DFT results

TlIrNbLi (F-43m, cubic)
functional: DFT-PBEsol
computed smallest direct gap: 1.095 eV

Sn2ScNaO6 (R3, rhombohedral)
functional: SevenNet-l3i5+D3(BJ) (machine-learned potential)
formation energy: -2.21 eV/atom

LaMg2Lu (Fm-3m, cubic)
functional: DFT (r2SCAN)
formation energy: -0.10 eV/atom

tetragonal Pt2Si, ε_biax = +2.4% in the (100) plane
functional: r²SCAN+D3(BJ)-ATM+SOC
density of states within about 0.2 eV of the Fermi level: 0.243 states/eV per atom
mean Fermi velocity: 10.47 10⁵ m/s
energy relative to the unstrained cell: 12.59 meV/atom
mean in-plane stress, positive in tension: 4.929 GPa

Co2NiGe2 (Pmma, orthorhombic)
functional: vdW-DF3-opt1
density of states within about 0.2 eV of the Fermi level: 0.684 states/eV per atom

InPtTi (P-62m, hexagonal)
functional: DFT (LDA)
magnetic moment: 0.00 μB/atom

Co3Fe5 (I4/mmm, tetragonal)
functional: hybrid DFT (HSE06)
volume: 11.9 Å³/atom

AlCr (Fd-3m, cubic)
functional: DFT-PBEsol
magnetic moment: 0.00 μB/atom

LaPdSn2 (P4/nmm)
functional: optPBE-vdW
density of states within about 0.2 eV of the Fermi level: 0.676 states/eV per atom

PdIr3Sm2Si4 (P-4m2, tetragonal)
functional: DFT-PBEsol
density: 10.77 g/cm³
mean distance to the nearest neighbour: 2.553 Å
lattice constant a: 4.140 Å
lattice constant c: 9.858 Å
mean distance from the Sm site to its 16 nearest neighbours: 3.189 Å

Al3Ga2PdLi3 (P-62m, hexagonal)
functional: DFT-PBEsol
remark: without LO-TO splitting
highest zone-center phonon: 380 cm-1

chalcopyrite ZnSiAs2, ε_biax = -3.6% in the (110) plane
functional: DFT (LDA)
computed smallest direct gap: 0.540 eV
observed: unstrained ZnSiAs2 (chalcopyrite, I-42d): smallest direct gap = 2.13 eV (298 K)

Hf3FeRh2 (P4/mmm), +2.4% biaxial strain in the (001) plane
functional: hybrid DFT (HSE06)
computed band gap: 0.00 eV

SnCdPbS3 (Imm2, orthorhombic)
functional: DFT (r2SCAN)
formation energy: -0.58 eV/atom

KGaBr6 (P1)
functional: DFT (r2SCAN)
elastic Debye temperature: 88.67 K

Pb2Sn2GeSTe4 (Imm2, orthorhombic), ε_biax = +1% in the (001) plane
functional: DFT (r2SCAN)
hole mass (harmonic mean over directions): 0.107 m_e
energy relative to the unstrained cell: 1.935 meV/atom
mean in-plane stress, positive in tension: 1.037 GPa